Calculated properties

SiH2Cl2 on Cu(111); r²SCAN+rVV10//rev-vdW-DF2 (remark: the same calculation in rev-vdW-DF2 missed its lab check on binding energies); adsorption free energy in the harmonic approximation at 200 °C and 10 Pa: 0.32 eV; adsorption free energy in the harmonic approximation at 300 °C and 10 Pa: 0.57 eV; adsorption free energy in the harmonic approximation at 400 °C and 10 Pa: 0.81 eV
gaseous COBr2, name: carbonyl bromide; ωB97X-D3(BJ); harmonic frequency 1 of 6 (lowest to highest): 186 1/cm; harmonic frequency 2 of 6 (lowest to highest): 367 1/cm; harmonic frequency 3 of 6 (lowest to highest): 455 1/cm; harmonic frequency 4 of 6 (lowest to highest): 537 1/cm; harmonic frequency 5 of 6 (lowest to highest): 798 1/cm; harmonic frequency 6 of 6 (lowest to highest): 1907 1/cm
missing oxygen atom in a low-density amorphous InGaZnO4 network of 4.75 g/cm³, mean value over samples; HISS + transition-state theory with r²SCAN prefactors (remark: a learned potential made the glass; not checked against measurements); log10 D_eff [cm²/s] (T = 100 °C, E_F = CBM, trapping at q = 0): -36.7; log10 D_eff [cm²/s] (T = 200 °C, E_F = CBM, trapping at q = 0): -29.1; log10 D_eff [cm²/s] (T = 300 °C, E_F = CBM, trapping at q = 0): -24.2; log10 D_eff [cm²/s] (T = 400 °C, E_F = CBM, trapping at q = 0): -20.7
m-ZrO2, Zr-site Cu, charge 0, spin 1/2, about C1 symmetry, nucleus: Zr with 7 O at 2.05 to 2.28 Å, 2.11 Å from the atom with the most spin; r²SCAN on HSE06 geometries (remark: hardly checked against measurements for such a metal; the isotropic part lacks core polarization; in a test radical the isotropic part was over 25% off the all-electron value); ⁹¹Zr anisotropic hyperfine coupling constant b (A∥ = a + 2b): 0.52 MHz
wurtzite Al0.67Sc0.33N with Y on 16.7% of the cation sites, (0001) film at +2% biaxial strain, one quasi-random Al24Sc16Y8N48 cell; LDA (remark: the same calculation in HSE06 missed its lab check); calculated band-gap energy (counting any defect levels): 1.83 eV
dissociation of gaseous RuCl2Br2⁺ into RuCl2Br and Br⁺; ωB97M-V//ωB97X-D3(BJ) (remark: not checked against measurements); dissociation energy at 0 K: 4.01 eV
bare Ru(0001) slab, Si atom (in C3H9Si; bonded to 3 C, and to 3 Ru of the surface) of reacted SiHMe3 (split into C3H9Si (on Ru) and H (on Ru)), 0.99 nm⁻² coverage; PBEsol ΔSCF on r²SCAN+rVV10 geometries (remark: not checked against measurements; other products may be lower); core-level Si 2p3/2 binding-energy shift (relative to Si bonded to H and 3 C in gaseous SiHMe3, after adding the adsorbate-free surface's work function): -1.12 eV
amorphous SiO2 surface bearing 4.1 OH groups per nm², reaction O-H* + Ru(EtCp)(NC4H4) → O-Ru(EtCp)* + pyrrole (Ru(EtCp)(NC4H4) = (ethylcyclopentadienyl)(pyrrolyl)ruthenium) at a full inhibitor layer of acetic acid (bound by AcOH + OH* → C2H3O2* + H2O; 3.4 per nm²), surface cell area 1.45 nm²; rev-vdW-DF2//r²SCAN+rVV10 (remark: not checked against measurements; one patch of a glass that a learned potential made; the slab has a lower form); reaction energy with the products still adsorbed, referenced to the separated reactants: 0.67 eV
solid Cu2(C9H19N2O)2 (C9H19N2O has SMILES CCOC(=NC(C)C)[N-]C(C)C), molecular solid, space group: P21/c, formula units per primitive cell: 2; rev-vdW-DF2; ⟨Cu–N⟩: 1.873 Å; mean bridged Cu-Cu distance: 2.468 Å; minimum intermolecular C–H distance: 2.73 Å; shortest H···H contact between neighboring molecules: 2.26 Å; shortest C···C contact between neighboring molecules: 3.49 Å; minimum intermolecular Cu–C distance: 3.52 Å
gas-phase reaction Cu(dmap)2 → Cu(CH3N(CH2)CH2CH(CH3)O) + Hdmap, Hdmap: 1-dimethylamino-2-propanol, dmap: 1-dimethylamino-2-propoxide; r²SCAN+rVV10//PBE0-D3(BJ) (remark: the same calculation in ωB97M-V missed its lab check on main-group barriers; the saddle lies below the separated products); ΔH‡ at 298 K for one step: 180.7 kJ/mol
amorphous Si3N4 surface with 4.3 NH2 nm⁻² and 4.3 NH nm⁻², reaction EtOH → OEt* + H* (by O-H scission, opening one of the surface's Si-N bonds; EtOH = ethanol), surface cell area 1.16 nm²; ωB97M-V//r²SCAN+rVV10 (remark: r2SCAN+rVV10 missed its lab check on barriers; its edge-sharing tetrahedra may be unusually reactive; one patch of a glass that a learned potential made; the slab has a lower form); activation barrier relative to the adsorbed state: 1.35 eV; apparent activation energy relative to the separated reactants: 0.51 eV
the aqueous cleavage of the Si-N bond of Si(OH)3-NHCH3 (a cluster model of SiCN) by H3PO4, 3 further explicit waters, etchant at 1 mol/L, associative path; ωB97M-V/SMD//B3LYP-D4 (remark: this method missed its lab check; the change with temperature is unreliable; ωB97M-V's Si-N barriers are far below those from measured etch rates); activation free energy at 80 °C (largest rise from the reactants or any earlier minimum): 29.1 kJ/mol; lg(k/s⁻¹) per bond from Eyring theory at 80 °C and c(etchant) = 1 mol/L: 8.6; activation free energy at 160 °C (largest rise from the reactants or any earlier minimum): 28.6 kJ/mol; lg(k/s⁻¹) per bond from Eyring theory at 160 °C and c(etchant) = 1 mol/L: 9.5
O-precovered W(110) (θ = 0.5 ML, threefold hollows, 2×1 structure), (cyclopentadienyl)tris(dimethylamido)hafnium adsorbed, surface cell area 1.13 nm²; transition-state theory on rev-vdW-DF2//r²SCAN+rVV10 (remark: not checked against measurements; crowded by its periodic images); Arrhenius activation energy of molecular desorption at 250 °C: 1.31 eV; log10 of the rate coefficient for molecular desorption in s⁻¹ at 150 °C: 8.4; log10 of the rate coefficient for molecular desorption in s⁻¹ at 250 °C: 11.4
otherwise H-terminated Ge(110), reaction SiH2Cl* + H* → SiH2* + HCl(g) (elimination from an adsorbed fragment; the group's Cl leaves with the other site's H) at two bonded surface atoms (Ge-SiH2Cl and Ge-H), 1.36 nm² supercell; r²SCAN+rVV10 (remark: not checked against measurements; other bonds change too); reaction energy ΔE_r to the isolated products: 2.50 eV; reaction energy to the adsorbed products, before desorption: 2.17 eV; desorption energy of the gaseous product: 0.33 eV
(CH3)3CNH2 adsorbed on the (110) facet of Mo5Si3 with Si as the terminating layer; rev-vdW-DF2; d_min(N–Mo), adsorbate N to surface Mo: 2.36 Å; maximum C–C bond distance in the adsorbate: 1.54 Å; C-N bond length of the adsorbed species: 1.52 Å
dissociation of adsorbed SiH3F into SiH2F* and H* on Si-terminated TaSi2(10-12); optB88-vdW//rev-vdW-DF2 (remark: not checked against measurements); reaction energy with each species adsorbed separately: -0.31 eV